DFT results

According to r2SCAN meta-GGA, trigonal Sr3Nb6Si4O26 (space group P31m) has a net moment of 0.0 μB/atom.

At the HSE06 hybrid DFT level, RbSbF4 (space group P21/m) shows a net moment of 0.0 μB/atom.

According to r2SCAN+rVV10, monoclinic Pb2GeS4 (space group P21) has a net moment of 0.0 μB/atom.

According to r2SCAN+D4, monoclinic BiBr2Cl (space group C2/m) has a net moment of 0.0 μB/atom.

According to DFT-LDA, Pb2TeSe (space group R-3m) has a net moment of 0.0 μB/atom.

According to r2SCAN meta-GGA, orthorhombic CuPS (space group Pnma) has a net moment of 0.0 μB/atom.

At the r2SCAN meta-GGA level, cubic Li3MgSn4 (space group Im-3m) shows a net moment of 0.0 μB/atom.

According to DFT (PBEsol), InSnTe (space group P3m1) has a net moment of 0.0 μB/atom.